Simulation summary

compound	symmetry	theory	result
lead copper selenide (Pb5Cu2Se6)	P4mm, #99	HSE06 with independent particles, at long wavelengths	HSE06 independent-particle birefringence in the long-wavelength limit 0.296; static refractive index (HSE06, independent-particle approximation) 3.67
Hg4ZnAs2Br4	I-4, #82	r2SCAN+rVV10	crystallographic density Dx 6.16 g/cm3; E_compound − E_competing phases 13 meV per atom; E_coh 1.98 eV per atom